Computed values

formula	space group	case	functional	remark	result
LaRh5P2(1 0 3) surface	Immm	-	DFT (r2SCAN)	-	surface energy per unit area 1.5 J/m2
cristobalite-type BPO4	I-4	-	G₀W₀@r2SCAN, before the exciton	-	calculated E_g (G0W0, no excitonic correction) 11.25 eV
Er2Pd2Pt4B	P4/mmm	-	DFT (r2SCAN)	-	E_f -1.0 eV per atom
CrB-type HfAl	Cmcm	(112) surface	DFT (PBEsol)	-	surface energy per unit area 2.0 J/m2
orthorhombic BiNbO4	-	-	DD-RSH-CAM with spin-orbit coupling	-	calculated E_g^dir − E_g (DD-RSH-CAM) 0.02 eV
CaSn3S4	Cm	-	r2SCAN+rVV10	-	G 20 GPa; Young's modulus of elasticity 52 GPa
Mg6Ga7O16	I-43d	(100) surface	DFT (r2SCAN)	perhaps lowered by a distortion	surface energy per unit area 0.6 J/m2
ordered GaAl2O5(1 0 0) surface	Pnnm	-	DFT (r2SCAN)	-	ionization potential (IP) 7.4 eV